We ran r²SCAN+U and HSE06 on O3 Sc1 Ti1 [R-3] (remark: has imaginary modes) and found that its optical dielectric constant is 4.97, its RI is 2.23, its linear birefringence is 0.072, its electronic zero-frequency reflectivity R(0) is 0.145, its electronic polarizability is 7.62 Å³ per formula unit and its highest polar LO phonon frequency is 725 1/cm. When the O 1s core level of La4 O12 Ti3 [R-3] is calculated with hybrid DFT (HSE06), the binding energy with respect to the top of the valence band is 526.11 eV. We ran HSE06 + SOC on holes in Bi1 Ga1 O3 [P4mm] and found that its Seebeck coefficient (1e+18 cm⁻³ doping, 900 K) is 705 uV/K, its Seebeck coefficient (1e+19 cm⁻³ doping, 900 K) is 507 uV/K, its Seebeck coefficient (1e+20 cm⁻³ doping, 900 K) is 312 uV/K and its Seebeck coefficient (1e+21 cm⁻³ doping, 900 K) is 139 uV/K. We ran DFT (r2SCAN) on low-temperature monoclinic BiPO4 and found that its square root of the per-axis mean-square displacement (MSD) of Bi at 0 K is 0.034 Å, its square root of the per-axis mean-square displacement (MSD) of P at 0 K is 0.040 Å and its square root of the per-axis mean-square displacement (MSD) of O at 0 K is 0.059 Å.